Simulation summary

Calculations on a (11-2)-oriented CdCu<sub>2</sub>SeSiTe<sub>3</sub> surface (space group No. 8) with r2SCAN+rVV10 yield a surface formation energy of 0.53 J/m².